L10 MnGa (P4/mmm), (100) surface
functional: r2SCAN+rVV10
electron work function: 4.07 eV